First-principles data

PBE+SOC gives a sheet of WTe2 (-1.5% biaxial strain in its plane) an electron affinity χ of 3.5 eV.

rSCAN predicts that a sheet of GaTe (+0.75% uniaxial strain along a shortest lattice vector) has an electron affinity χ of 3.8 eV.